Calculated properties

r²SCAN+U+rVV10 gives trigonal TlSnVI6 (P312) an abs(C_Q) for V of 0.068 MHz, a highest-frequency V NQR line of 0.015 MHz, a V_zz at the I nucleus of -34.5 ×10²¹ V/m², an EFG asymmetry parameter η at the I site of 0.70, an abs(C_Q) for I of 575 MHz and a highest-frequency I NQR line of 160 MHz.
r²SCAN gives orthorhombic W2Pd3Pt (Pmm2) an E_f of -0.13 eV atom⁻¹.
r²SCAN predicts that rhombohedral Ca3Cu7Al2 (R-3m) has an unscreened Drude ħω_p of 3.96 eV, a lowest of the three principal unscreened plasma energies of 3.75 eV, a ħω of the lowest plasmon of 12.13 eV, a −ε_1/ε_2 at 633 nm of 1.0, a fraction of incident sunlight absorbed by an opaque specimen of 26 % and a daylight transmittance of a 10 nm film of 38 %.
r²SCAN+rVV10 gives tetragonal TiBi4 (P4/mcc) a CIELAB lightness of 81, an a* value of 1, a color parameter b* of 0.00 and a C*_ab of 1.
r²SCAN+rVV10 predicts that triclinic C13H13ClN4O (P-1) has an E(VB) − E(VB−1) of 0.12 eV.
r²SCAN predicts that hexagonal Ti4C2SbS (P-6m2) has an incompressibility of 163 GPa.
r²SCAN+rVV10 gives Hg(ClO3)(OH) (Pbcm) an average Bader charge of Hg of 1.19 e, an average Bader charge of H of 0.64 e, an average Bader charge of Cl of 2.14 e and an average Bader charge of O of -0.99 e.
r²SCAN+rVV10 shifted to the HSE06 gap predicts that monoclinic C16H14O6Zn (P2_1) has a threshold energy for direct absorption of 1 per micrometer of 3.51 eV, a computed onset energy in excess of the band gap E_g of 0.02 eV, a threshold energy for direct absorption of 10 per micrometer of 3.51 eV, an α_dir(589 nm) of 0.00 per μm and a η_max of an ideal 0.5 μm thick solar cell (direct transitions only) of 1.2 %.
HSE06 gives monoclinic CsScP2Se4S3 (C2) a computed lowest direct bandgap of 2.50 eV and a computed electronic band gap E_g with SOC included of 2.43 eV.
r²SCAN+rVV10 predicts that monoclinic ordered La3SbTe0.5S1.5 (C2/m) has a PDOS(E_F) of lanthanum 5d orbitals per eV per atom of La of 0.60, a PDOS(E_F) of lanthanum 4f orbitals per eV per atom of La of 0.12, a PDOS(E_F) of antimony 5s orbitals per eV per atom of Sb of 0.002, a PDOS(E_F) of antimony 5p orbitals per eV per atom of Sb of 0.12, a PDOS(E_F) of tellurium 5s orbitals per eV per atom of Te of 0.002 and a PDOS(E_F) of tellurium 5p orbitals per eV per atom of Te of 0.057.
r²SCAN predicts that orthorhombic Ca4Pd3Cu (Pmm2) has an elastic modulus c11 of 65.8 GPa, an elastic modulus c12 of 41.3 GPa, an elastic modulus c13 of 31.7 GPa, an elastic modulus c22 of 76.3 GPa, an elastic modulus c23 of 43.0 GPa and an elastic modulus c33 of 76.5 GPa.
r²SCAN+U predicts that triclinic CuCoV2O7 (P1) has a depth of the opposite-spin VBM below the overall VBM of 0.11 eV and an opposite-spin conduction band edge above the CBM of 1.22 eV.